Calculated properties

Compound, Symmetry, Case, Theory, Remark, Result
"aqueous conversion of [Mo(C2O4)(OH)2(H2O)2] (octahedral, triplet, ligand bound by 2 carboxyl O) to [MoO(C2O4)(H2O)3] (octahedral, singlet, ligand bound by 2 carboxyl O)", -, "balanced by liquid water; ligand, in any protonation state: oxalate", ωB97M-V/SMD//B3LYP-D4 with 12 explicit outer waters and a learned potential's vibrations, not checked against measurements; unsure by about 10 kJ/mol, ΔG⦵ at 25 °C 13.0 kJ/mol
gaseous SiCl3(NHtBu), -, name: (tert-butylamino)trichlorosilane, G0W0@ωB97X-D3(BJ)//ωB97X-D3(BJ), -, "BE of occupied level 7 (levels counted from the highest, degeneracies grouped) 12.6 eV; BE of occupied level 8 (levels counted from the highest, degeneracies grouped) 13.6 eV; BE of occupied level 9 (levels counted from the highest, degeneracies grouped) 13.9 eV; BE of occupied level 10 (levels counted from the highest, degeneracies grouped) 14.2 eV; BE of occupied level 11 (levels counted from the highest, degeneracies grouped) 14.5 eV; BE of occupied level 12 (levels counted from the highest, degeneracies grouped) 15.0 eV"
V_O + 2 H near the a-Al2O3/a-SiO2 interface, -, 5.2 Å into the amorphous Al2O3 from interface 1, TASK, one site in one model; a metastable level in HSE06; the glass itself may hold the carrier; the passivant doesn't stay bonded at the defect; the same calculation in HSE06 missed its lab check, "ε(+1/0) − E_VBM, a-Al2O3 0.82 eV"
a shorted capacitor of wurtzite Al0.67Sc0.33N (0001) between Mo(110) electrodes, -, "8 cation planes thick, ordered alloy with zigzag chains of the rarer cation, at -1% biaxial strain, bcc Mo strained to fit the film, abrupt single-domain model, planes counted from the interface that the polarization points away from", r2SCAN+rVV10, not checked against measurements; the electrode is strained by up to 5.3%, local cation–anion polar displacement normal to the interface at cation plane 7 0.51 Å; local cation–anion polar displacement normal to the interface at cation plane 8 0.53 Å
Ti(OiPr)4 adsorbed on a free monolayer of WS2, -, "coverage 0.72 per nm², intact", rev-vdW-DF2//r2SCAN+rVV10, not checked against measurements, "energy of adsorption, negative when adsorption is favorable -0.94 eV"
"bare NiSi(010), in the setting Pnma, whose b is the shortest axis", -, "surface Si atom (bonded to 4 Ni and Si, and to Br of the adsorbate; 0.1 Å above the adsorbate-free surface's top heavy atom; one of 2 alike) beside reacted TiBr4 (split into Br3Ti (on Ni and Si) and Br (on Si)), coverage 0.89 per nm²", RPBE ΔSCF on r2SCAN+rVV10 geometries, "its lab check passed, but had no case like this; the thin slab distorts; the surface is metastable, as it has a lower form; other products may be lower", "EB(Si 2p3/2) (EF = 0, calibrated to one experimental line) 99.88 eV; ΔBE(Si 2p3/2) vs. the substrate peak 0.20 eV"
"Cl-transfer step from adsorbed SiHCl3 to the Rh(100) surface, SiHCl3* → SiHCl2* + Cl*", -, -, RPBE//rev-vdW-DF2, not checked against measurements, reaction energy with each species adsorbed separately -1.64 eV
amorphous Ga-Zn-O with Ga:Zn = 1:5, -, "Zn atom (neighbours O at 1.94, 1.98 and 2.03 Å; H at 1.68 Å; nearest metal Zn at 2.90 Å; 1.68 Å from the defect) at an O vacancy holding two H (charge 0; as two H on metals; the missing O was bonded to 4 Zn; nearest metals Zn at 2.0 Å, Zn at 2.1 Å, Zn at 2.4 Å, Zn at 2.8 Å and Zn at 2.9 Å)", r2SCAN ΔSCF, not checked against measurements; a learned potential made the glass; includes a lasting rearrangement of the glass, XPS chemical shift ΔEb of the Zn 2p level relative to its mean in the defect-free film 0.66 eV
zinc-blende GaP, F-43m, "Si on Ga's site next to a vacancy of Ga, charge -2, Cs symmetry, local vibrational mode: the 2nd highest of 4", PBEsol at r2SCAN's lattice, -, harmonic frequency calculated in the 64-atom host supercell with one k-point 428 cm-1
short-circuited capacitor of tetragonal P4mm PbTiO3 (001) between a SrO-terminated SrRuO3(001) bottom electrode and an Ir(001) top electrode, -, "17 cation planes thick, ending in TiO2, cubic perovskite SrRuO3 and fcc Ir strained to fit the film, abrupt single-domain model, polarized away from the top interface, reached by spontaneous reversal from the opposite polarity, at the interface that the polarization points away from", r2SCAN+rVV10, not checked against measurements; the film reconstructed here, areal density of O(film)–Ir(electrode) contacts 13.3 per nm²; closest O(film)···Ir(electrode) contact 2.04 Å; mean contact distance d(O_film–Ir_electrode) 2.04 Å; areal density of Ti(film)–Ir(electrode) contacts 26.6 per nm²; closest Ti(film)···Ir(electrode) contact 2.98 Å; mean contact distance d(Ti_film–Ir_electrode) 2.98 Å
non-crystalline In–Ga–Zn oxide with [In]:[Ga]:[Zn] = 3:1:1, -, "O atom (bonded to 4 In; 3.94 Å from the defect) at interstitial H (charge -1; as H on metal; nearest metals Zn at 1.6 Å, In at 1.9 Å, In at 2.3 Å, Zn at 3.0 Å and Zn at 3.5 Å)", r2SCAN, "not checked against measurements; a learned potential made the glass; usually not the lowest form at this charge; without the cell's charged background, about 0.2 eV higher per unit of positive charge; with the core hole its sign may differ", initial-state O 1s core-level binding energy shift relative to the O average in the defect-free film -0.25 eV; initial-state chemical shift of the O 1s XPS binding energy from the same atom's defect-free value -0.09 eV
titanium diffusion along the Σ11 (113)[1-10] symmetric tilt grain boundary in face-centered cubic copper, -, -, RPBE, the same calculation in r2SCAN missed its lab check, "vacancy-mediated migration barrier of substitutional Ti on Cu sites along [1-10], as an Ti–vacancy pair 0.54 eV; vacancy-mediated migration barrier of substitutional Ti on Cu sites along [33-2], as an Ti–vacancy pair 0.90 eV"
wurtzite GaN, P63mc, "Be on Ga's site next to S on N's site, charge 0, atom: Ga with 3 N at 1.91 to 1.92 Å and 1 S at 2.24 Å, 2.2 Å from the defect", r2SCAN ΔSCF, "such values missed their lab check, which had only other elements", Ga 2p binding energy shift with respect to the pristine bulk 0.29 eV; initial-state contribution to the Ga 2p core-level shift relative to the perfect crystal 0.41 eV; screening contribution to the Ga 2p binding-energy shift with respect to the pristine crystal -0.12 eV
monoclinic Al7BN8, Cm, "Pt incorporated on the B sublattice, an ordered alloy", HSE06, -, Pt–N nearest-neighbour bond length for charge -1 2.09 Å; platinum displacement from the lattice site in the -1 charge state 0.39 Å; Pt–N nearest-neighbour bond length for charge -2 2.17 Å; platinum displacement from the lattice site in the -2 charge state 0.40 Å; Pt–N nearest-neighbour bond length for charge -3 2.15 Å; platinum displacement from the lattice site in the -3 charge state 0.57 Å
gas-phase formation of V(CH3O)Cl3 and HCl from VCl4 and CH3OH by protonolysis, -, -, ωB97X-D3(BJ), -, entropy of the doublet transition state relative to the separated reactants at 298 K and 1 bar -143.0 J/(mol K); ZPE(TS) − ΣZPE(isolated reactants) for the doublet path -9.6 kJ/mol
a regular As-As bond with added O near the interface of Al2O3 on As-terminated GaAs(001), -, "1.0 Å into the GaAs from interface 1, the upper As-terminated (001) face of GaAs against Al2O3", r2SCAN, one site in one model; the passivant doesn't stay bonded at the defect; includes a wider rearrangement of the stack; not checked against measurements, "final-minus-initial energy of the passivation reaction, exchanging atoms with molecular O2, at EF = Ev + Eg/2 of GaAs -2.38 eV; passivation reaction energy (negative if exothermic) from H2O, releasing H2 (Fermi level at mid-gap of GaAs) 0.10 eV"
hexagonal lanthanum oxide, -, "Cr incorporated on the La sublattice, net spin 1 μB at charge +4 and 0 μB at charge +3", HISS, an unsure charge correction; such values missed their lab check, structural relaxation energy of the q = +4 state from the atomic positions of the q = +3 state 1.15 eV; dimensionless Huang–Rhys coupling constant S for the defect relaxing in charge state +4 from its charge +3 geometry 41; effective vibrational energy ħΩ of the charge +4 state along the +4/+3 configuration coordinate 23 meV; structural relaxation energy of the q = +3 state from the atomic positions of the q = +4 state 1.20 eV; dimensionless Huang–Rhys coupling constant S for the defect relaxing in charge state +3 from its charge +4 geometry 40; effective vibrational energy ħΩ of the charge +3 state along the +4/+3 configuration coordinate 26 meV
amorphous Ga-Zn-O with Ga:Zn = 2:1, -, "Zn atom (bonded to 4 O at 1.92 to 2.05 Å), defect-free, quenched sample 8", r2SCAN with semicore states, such values missed their lab check; a learned potential made the glass, C_Q(⁶⁷Zn) 23.7 MHz
amorphous In-Ga-Zn oxide (In:Ga:Zn = 1:3:6), -, "Zn atom (bonded to 3 O; to 4 O without the defect; 1.36 Å from the defect) at an O vacancy with one H 4.2 Å away (charge -1; as H on metal; the missing O was bonded to 1 Ga and 3 Zn; the metals nearest to the vacant site are Zn at 1.4 Å, Zn at 1.4 Å, Zn at 1.6 Å, Zn at 3.4 Å and Zn at 3.4 Å)", LAK on r2SCAN geometries, "such values missed their lab check; a learned potential made the glass; metals trap two of the electrons, and in HSE06 such forms are almost never as stable as charge +1", C_Q(⁶⁷Zn) 13.3 MHz
HfH(NH2)F adsorbed on Hf/N-terminated HfN(100), -, -, rev-vdW-DF2, -, closest Hf(ads)–N(surf) contact 2.07 Å; minimum Hf(ads)-Hf(surf) bond distance 3.02 Å; closest F(ads)–Hf(surf) contact 2.27 Å; closest H(ads)–Hf(surf) contact 2.00 Å; closest N(ads)–Hf(surf) contact 2.34 Å; r(Hf–F) within the adsorbate 2.07 Å
one Sn atom adsorbed on Si(111) with each topmost Si atom capped by a single H, -, -, PBEsol, the same calculation in r2SCAN+rVV10 missed its lab check on barriers; it has partly or wholly broken a bond of the surface, adatom migration barrier for hopping in the most favourable direction 0.695 eV
zinc-blende BP, F-43m, "La on B's site, charge +1, 1 unpaired electron, La relaxed off the site", PBEsol, "rough, as its electronic state depends on the k-points; sensitive to a small gap between the defect's levels", La–P stretching force constant for the nearest P among the neighbors of La and of its initial site 11.7 eV/Å²; La–P stretching force constant for the 2nd nearest P atom among the neighbors of La and of its initial site 10.3 eV/Å²; La–P stretching force constant for the 3rd nearest P among the neighbors of La and of its initial site 11.1 eV/Å²; La–B stretching force constant for the nearest B among the neighbors of La and of its initial site 4.0 eV/Å²; La–B stretching force constant for the 2nd nearest B atom among the neighbors of La and of its initial site 3.4 eV/Å²; radial force constant for the 4th shortest La–P contact (counting P atoms neighbouring La or its unrelaxed site) 7.6 eV/Å²
Ir(111)-(2×2) with 0.25 ML of O in fcc sites, -, "O atom (bonded to C, and to 2 Ir of the surface) of intact adsorbed HCHO, coverage 0.98 per nm²", RPBE ΔSCF on r2SCAN+rVV10 geometries, "not checked against measurements; at best metastable, as a reacted form is lower", "BE(O 1s) + Φ(adsorbate-free surface) − BE(O 1s, O bonded to C in HCHO gas) -3.41 eV"
non-crystalline In–Ga–Zn oxide with [In]:[Ga]:[Zn] = 3:2:1, -, "O atom (bonded to 4 In at 2.13 to 2.32 Å), defect-free, quenched sample 8", LAK on r2SCAN geometries, such values missed their lab check; a learned potential made the glass, ¹⁷O QCC (C_Q) 2.31 MHz